## Si2Cl6 adsorbed on TiN(111), with a full layer of O in the places of the next N, coverage 1.08 per nm², intact
r²SCAN+rVV10 results
remark: not checked against measurements; an idealized termination
adsorption energy (negative if bound): -0.56 eV

## ClF$_{3}$ on H-precovered Ru(0001) at one monolayer, H in fcc hollows, adsorbed without dissociation, 0.99/nm²
rev-vdW-DF2 results
remark: not checked against measurements; at best metastable, as a reacted form is lower in r2SCAN+rVV10
adsorption energy (negative if bound): -0.51 eV

## SiH$_{4}$ on Si(100)-(2×1) where every dimer carries one OH on one atom and one H on the other, the OH always on the same side of the row, adsorbed without dissociation, 0.85/nm²
RPA+rSE@PBEsol//r²SCAN+rVV10 results
remark: not checked against measurements
adsorption energy (negative if bound): -0.28 eV

## surface-bound SiClI$_{3}$ on (10-11)-oriented hexagonal MoSi$_{2}$ with silicon termination
r²SCAN+rVV10//rev-vdW-DF2 results
remark: the same calculation in rev-vdW-DF2 missed its lab check
adsorption energy (negative if bound): -0.72 eV
formation energy (against HCl(g), SiH4(g), HI(g) and H2(g)): -3.58 eV